Simulation summary

Within r²SCAN+rVV10, Ba38LaMoBi16O16 (I4/mmm, No. 139) is found to have a volume of 33 Å³/atom.
the chromium tungsten oxide Cr2WO6 (P-31m, No. 162) was studied in HSE06 hybrid DFT, where its calculated lowest direct bandgap equals 3.01 eV.
the cesium hafnium oxide Cs2HfO3 (Cmce, No. 64) was studied in HSE06 hybrid DFT, where its volume equals 25 Å³/atom.
Within r²SCAN+rVV10, the rubidium rhenium oxide RbReO4 (Pnma, No. 62) is found to have a calculated band gap of 4.8 eV.